First-principles data

We ran DFT-PBEsol on Ta3As5 (space group Pmmm) (at 8 GPa) and found that its volume is 16.1 Å³ per atom.
We ran GW (G0W0@PBE) on 1T-tin diselenide (+3% strain applied along the [1$\bar{1}$00] axis) and found that its theoretical band gap is 0.49 eV. Measurements on unstrained SnSe2 (CdI2 type, P-3m1) find a band gap of 1.03 eV (single crystal, 77 K, indirect, forbidden transitions, phonon energy ignored, optical absorption edge).
When anatase (titanium dioxide) (+1% strain applied along the [001] axis) is calculated with GFN1-xTB (tight binding), the theoretical smallest direct gap is 1.787 eV. Experimentally, unstrained TiO2 (anatase, I41/amd) has a smallest direct gap of 3.5 eV.
When a sheet of BaSnSe2Te is calculated with rev-vdW-DF2, the mean distance to the nearest neighbour is 2.975 Å, the height between the outermost atoms is 7.764 Å, the lattice constant a is 4.277 Å and the mean distance from the Ba site to its 3 nearest neighbours is 3.044 Å.
We ran WC on In$_{2}$GaAl$_{2}$P$_{5}$ (space group Cm) and found that its volume is 22.6 Å³ per atom.
When In$_{2}$GaAlS$_{6}$ (space group Cm) (+3% isotropic strain within the (010) plane) is calculated with DFT-PBEsol, the volume is 22.9 Å³ per atom.
We ran vdW-DF-cx on ordered Al$_{0.5}$Ga$_{0.5}$P (space group P3m1) (remark: doubtful: it includes the strain energy of another functional's geometry) and found that its formation energy is -0.49 eV per atom.
We ran DFT-PBEsol on CuIn$_{2}$GeO$_{6}$ (space group P$\bar{6}$m2) and found that its formation energy is -1.34 eV per atom.
When Ge2S3Se (space group P3m1) is calculated with r2SCAN+D3(BJ), the volume is 20.4 Å³ per atom.
We ran DFT (LDA) on InSc2AlN4 (space group P-4m2) (+1.5% biaxial strain in the (001) plane) and found that its volume is 13.2 Å³ per atom.
When diamond cubic silicon is calculated with DFT-PBE (remark: without LO-TO splitting), the highest zone-center phonon frequency is 502 cm⁻¹. When it is measured, the highest zone-centre phonon is 520 cm⁻¹ (Raman scattering).
When wurtzite boron antimonide is calculated with DFT-PBEsol (remark: doubtful), the static dielectric constant is 11.7.
When La$_{2}$MoN$_{2}$O$_{2}$ (space group P$\bar{6}$m2) (P = 2.5 GPa) is calculated with DFT-PBEsol, the net magnetic moment is 0.14 μB per atom.
We ran TPSS on HfZr2O6 (space group C2) (-3% uniaxial strain along [001]) and found that its mean electron effective mass is 0.70 electron masses.
We ran DFT-PBEsol on AlTaO$_{4}$ (aluminum tantalate) (space group Cmc2$_{1}$) (+1.5% isotropic strain within the (001) plane) (remark: doubtful) and found that its mean electron effective mass is 2.20 electron masses.
When ordered MgS$_{0.5}$Te$_{0.5}$ (space group P3m1) (+2% isotropic strain within the (0001) plane) is calculated with DFT-PBEsol (remark: without LO-TO splitting), the highest zone-center phonon frequency is 355 cm⁻¹.
When ordered W$_{0.75}$Mo$_{0.25}$Si$_{2}$ (space group C2/m) (P = 8 GPa) is calculated with optB88-vdW, the volume is 13.3 Å³ per atom.
When GeS (germanium monosulfide) (space group Pnma) (in the GeSe lattice) is calculated with rVV10, the mean distance to the nearest neighbour is 2.467 Å and the mean distance from the S site to its 3 nearest neighbours is 2.526 Å.
We ran DFT-PBE on ordered Zr$_{0.25}$Ti$_{0.75}$O$_{2}$ (space group Cm) (P = 10 GPa) and found that its volume is 12.2 Å³ per atom.
When Ga$_{2}$AsBi (space group P$\bar{4}$m2) (-2.25% isotropic strain within the (110) plane) is calculated with DFT-PBE (remark: without LO-TO splitting), the highest zone-center phonon frequency is 218 cm⁻¹.
We ran DFT-PBEsol on InGa$_{2}$N$_{3}$ (space group I$\bar{4}$m2) (+2% (001) biaxial strain, out-of-plane dimension fixed) and found that its mean distance to the nearest neighbour is 2.018 Å, its shortest distance from N to its first shell of neighbours is 1.988 Å and its longest distance from N to its first shell of neighbours is 2.158 Å.
We ran DFT-PBE on zincblende cobalt mononitride and found that its volume is 9.6 Å³ per atom.
We ran DFT-PBE on double perovskite cesium sodium indium chloride (remark: doubtful) and found that its hole mass (harmonic mean over directions) is 1.644 m_e.
When IrRhAl2 (space group P4/mmm) is calculated with MACE-MPA-0 (machine-learned potential) (remark: without LO-TO splitting), the highest zone-center phonon frequency is 387 cm⁻¹.